Q: What does r²SCAN+rVV10 give for K₂HfGeO₅ (#63)?
A: The formation energy is -2.65 eV/atom.

Q: What does DFT-r2SCAN give for CoRu₃As₈ (#10)?
A: The formation energy is -0.40 eV/atom.